DFT results

At the LAK on r²SCAN geometries level, a Ga atom (neighbours O at 1.86, 1.89, 1.91, 1.91 and 2.28 Å; nearest metal Zn at 2.99 Å; 2.0 Å from the defect) at an O vacancy (charge +2; the missing O was bonded to 2 Ga and 1 Zn; nearest metals Zn at 1.8 Å, Ga at 2.0 Å, Ga at 2.4 Å, Ga at 3.0 Å and Zn at 3.2 Å) in amorphous oxide of Ga and Zn in the atomic ratio 1:1 (remark: such values missed their lab check; a learned potential made the glass) shows a C_Q (e²qQ/h) of ⁷¹Ga of -21.0 MHz and a quadrupolar asymmetry parameter η_Q of 0.31.